DFT results

Fe₃Sc₂Si₃ (No. 129) by r²SCAN → volume 15 Å³/atom